Calculated properties

Calculations on melt-quenched amorphous Sb22Si8Te63S7 with r²SCAN+rVV10 (remark: a learned potential made the glass) yield a mass density ρm of 5.313 g/cm³, a tensile modulus of 18.7 GPa, a mean coordination of 2.54, an average bond length of 2.749 angstrom and a ΔE_form of -0.0394 eV per atom.